DFT results

interstitial H near the interface of amorphous SiO2 on amorphous InGaZnO4 (model 2), 0.8 Å into the amorphous InGaZnO4 from interface 2, bonded to 1 O at charge +1, bonded to 1 Ga + 1 In at charge -1, Fermi level at the VBM of amorphous InGaZnO4, against H2 molecules
functional: HISS
remark: one site in one model; its depth differs with its charge; not checked against measurements
formation energy (charge -1): 4.16 eV

InGaZnO4 (amorphous, low density, 5.53 g/cm³), Zn atom (bonded to 4 O; 3.77 Å from the defect) at an O vacancy holding one H (charge -1; as H on metal; the missing O was bonded to 3 In and 1 Zn; nearest metals In at 1.7 Å, Zn at 2.0 Å, In at 2.5 Å, In at 2.7 Å and In at 2.8 Å)
functional: HSE06 on r²SCAN geometries
remark: such values missed their lab check; a learned potential made the glass; it may ionize in a larger cell; metals trap two of the electrons, and in HSE06 such forms are almost never as stable as charge +1; the sign means little, as η is near 1
quadrupole coupling C_Q of ⁶⁷Zn: -21.8 MHz

clean (110) surface of RuAl, surface Ru atom (bonded to H, 6 Al and 4 Ru; level with the adsorbate-free surface's top heavy atom; one of 2 alike) beside reacted SiH3(NMe2) (split into C2H7NSi (on Al and Ru) and 2 × H (on Ru)), coverage 1.00 per nm²
functional: PBEsol ΔSCF on r²SCAN+rVV10 geometries
remark: its lab check passed, but had no case like this; its calibration, in a metal, may not carry over; other products may be lower
core-level Ru 3d5/2 binding energy (from the Fermi level, calibrated to one measured line): 278.65 eV

the aqueous conversion of [Al(C3H2O4)(H2O)4]⁺ (octahedral, singlet, ligand bound by 2 carboxyl O) to [Al(C3H3O4)(OH)(H2O)4]⁺ (octahedral, singlet, ligand bound by 1 carboxyl O, protonated at carboxyl O), balanced by liquid water; ligand, in any protonation state: malonate
functional: PBE0-D3(BJ)/SMD//B3LYP-D4 with no outer waters
remark: not checked against measurements
standard Gibbs energy change at 25 °C: 35.1 kJ/mol

hexagonal GaN, gallium-site gold, net spin 1 μB at charge -1 and 0 μB at charge -2
functional: HISS
remark: from an extrapolated curve; such barriers missed their lab check, and real ones can be far lower
classical capture barrier from the configuration-coordinate curves (hole capture at charge -2): 1.55 eV

atomic O adsorbed on α-cristobalite SiO2(101) with 2.4 OSiMe3 and 2.4 OH per nm², coverage 0.61 per nm², reacted: CH3O (with CH3 from the surface, on Si)
functional: RPBE-D3//r²SCAN+rVV10
remark: not checked against measurements; one of several forms of this termination; other products may be lower
reactive adsorption energy from the gas (negative if exothermic): -5.41 eV

MgIn [P4/mmm], (111) top surface, current in that plane and perpendicular to [1-10], single crystal with fully diffuse surfaces
functional: r²SCAN + a Boltzmann size-effect model
remark: not checked against measurements; its bulk resistivity comes from a calculation that missed its lab check
square-wire resistivity at 295 K (5 nm wide): 20.9 μΩ cm
square-wire resistivity at 295 K (10 nm wide): 13.5 μΩ cm
square-wire resistivity at 295 K (20 nm wide): 9.69 μΩ cm

amorphous Ga-Zn mixed oxide with a molar Ga-to-Zn ratio of 5:1, O atom (neighbours Ga at 1.82 Å (which has 5 O), Ga at 1.83 Å (5 O), Zn at 1.97 Å (4 O); 2.44 Å from the defect) at an O vacancy holding two H (charge 0; as two H on metals; the missing O was bonded to 2 Ga and 2 Zn; nearest metals Zn at 1.8 Å, Ga at 2.0 Å, Ga at 2.1 Å, Zn at 2.3 Å and Ga at 3.3 Å)
functional: r²SCAN
remark: not checked against measurements; a learned potential made the glass; with the core hole its sign may differ
initial-state O 1s binding-energy shift (relative to its element's mean in the defect-free film): -0.49 eV
initial-state O 1s binding-energy shift (relative to the same atom without the defect): -0.58 eV

gaseous NtBu, name: tert-butylnitrene
functional: binary-encounter-Bethe (BEB) theory on Hartree-Fock orbitals with an ωB97M-V threshold
remark: not checked against measurements
total electron-impact ionization cross section at 12 eV: 0.214 Å²
total electron-impact ionization cross section at 15 eV: 0.903 Å²
total electron-impact ionization cross section at 20 eV: 3.38 Å²
total electron-impact ionization cross section at 30 eV: 7.38 Å²
total electron-impact ionization cross section at 50 eV: 11.0 Å²
total electron-impact ionization cross section at 70 eV: 11.8 Å²

gas-phase electron-impact dissociative ionization e + O2CH → HCO⁺ + O + 2e, parent molecule: the neutral radical of the formato ligand
functional: PBE0-D3(BJ)//ωB97X-D3(BJ)
remark: not checked against measurements
thermochemical threshold energy at 0 K: 12.80 eV

amorphous HfO2 with 6.7 F/nm², etch step *HfF5 + *O + HF(g) + H2O(g) → *HfF5-F + *O-H + H2O(g) (HF splitting its H-F bond over HfF5 and O, with H2O as the proton's relay), at a site where one Hf atom starts bonded to F at 1.89, F at 2.06, F at 2.09, F at 2.15, F at 2.16, O at 1.96 Å, 1.19 nm² cell
functional: rev-vdW-DF2//r²SCAN+rVV10
remark: not checked against measurements; one patch of a glass that a learned potential made; one site of one small amorphous model; the surface is metastable, as it has a lower form
co-adsorption energy of both molecules before reaction (negative if bound): -1.73 eV
reaction energy (from the separated reactants to the separated products): -0.44 eV
reaction energy (from the separated reactants to the separated products, at the best site found): -0.67 eV
reaction energy (from the separated reactants to the adsorbed products, before desorption): -1.39 eV

GaN, layered hexagonal, buckling suppressed by constraint, Sc dopant on 45.8% of cation sites, stress-free, one quasi-random Ga26Sc22N48 cell
functional: r²SCAN
lattice constant a: 3.510 Å
lattice constant c: 4.526 Å